Q: What does transition-state theory on PBEsol with r2SCAN+rVV10's prefactor give for Rh adatom at a close-packed Mo(110) step (remark: the same calculation in r2SCAN+rVV10 missed its lab check on barriers)?
A: The periphery-diffusion hopping rate per path along the foot of the step at 25 °C is 4900 s⁻¹, the periphery-diffusion hopping rate per path along the foot of the step at 100 °C is 270000 s⁻¹, the periphery-diffusion hopping rate per path along the foot of the step at 250 °C is 2.6e+07 s⁻¹ and the periphery-diffusion hopping rate per path along the foot of the step at 400 °C is 3.3e+08 s⁻¹.